DFT results

ωB97M-V//ωB97X-D3(BJ) predicts that the gas-phase dissociation BCl(OMe)⁺ → BCl⁺ + OCH3 (remark: not checked against measurements) has a ΔE of dissociation at 0 K of 7.49 eV.